DFT results

When a Sc_{Si}-Oᵢ pair in 4H-SiC (4H polytype, charge +1, spin 1, on the quasi-cubic site of Si, about C1 symmetry, nucleus: Si with 1 O at 1.68 Å and 3 C at 1.84 to 1.86 Å, 2.63 Å from the atom with the most spin) is calculated with DD-PBE0 on HSE06 geometries (remark: the ground state is unsure; the isotropic part lacks core polarization), the Si-29 contact hyperfine constant is -15.6 MHz and the silicon-29 dipolar hyperfine coupling constant (A∥ − A_iso)/2 is -2.03 MHz.
We ran r2SCAN on HSE06 geometries on a Ga_{Si}-Te_{Si} pair in diamond cubic Si (charge 0, spin 1/2, about C3v symmetry, nucleus: Si with 4 Si at 2.35 to 2.36 Å, 3.65 Å from the atom with the most spin, mean of 6 alike) (remark: the cell is far too small for this state; sensitive to the k-mesh; the isotropic part lacks core polarization) and found that its Si-29 contact hyperfine constant is -10.4 MHz and its silicon-29 dipolar hyperfine coupling constant (A∥ − A_iso)/2 is -0.52 MHz.